DFT results

EAM (force field) gives the Co-Ag compound Co7Ag (Fmm2) (biaxial ε∥ = +2%, (001) plane) a volume of 12.2 Å³ per atom.